DFT results

1. hexagonal TiC (P6₃/mmc), (101̄0) plane strained biaxially by -2%: PBEsol c lattice constant 4.166 Å, ρ 4.287 g cm⁻³, average nearest-neighbor distance ⟨d_NN⟩ 2.069 Å, d_min(C–first shell) 2.069 Å, largest C–ligand distance in the first coordination shell 2.083 Å, out-of-plane strain ε_⊥ for the (101̄0) orientation 2.168 %; vs experimental value: unstrained TiC (Fm-3m): density = 4.92 g/cm³ (298 K)
2. beta-Si₃N₄, [112̄0] axis strained uniaxially by +3%: PBE c lattice constant 2.916 Å, ρ 3.090 g cm⁻³, average nearest-neighbor distance ⟨d_NN⟩ 1.749 Å, d_min(Si–first shell) 1.744 Å, largest Si–ligand distance in the first coordination shell 1.766 Å, mean transverse normal strain -0.780 %; vs experimental value: unstrained Si3N4 (β, P63/m): a = 7.607, c = 2.91 Å (ceramic, sintered with BeO addition, X-ray diffraction), density = 3.1 g/cm³ (ceramic, hot-pressed)
3. Hf3ZrO8 (P-4m2), +1.5% biaxial strain in the (100) plane: PBEsol c lattice constant 10.44 Å, ρ 9.439 g cm⁻³, average nearest-neighbor distance ⟨d_NN⟩ 2.056 Å, d_min(Zr–first shell) 2.055 Å, largest Zr–ligand distance in the first coordination shell 2.080 Å, out-of-plane strain ε_⊥ for the (100) orientation -1.160 %
4. hexagonal WN (P6₃mc), (101̄0) plane strained biaxially by +1.2%: PBEsol c lattice constant 6.493 Å, ρ 14.04 g cm⁻³, average nearest-neighbor distance ⟨d_NN⟩ 2.012 Å, d_min(N–first shell) 2.012 Å, largest N–ligand distance in the first coordination shell 2.078 Å, out-of-plane strain ε_⊥ for the (101̄0) orientation -1.490 %; vs experimental value: unstrained WN (phase not stated): density = 15940 kg/m³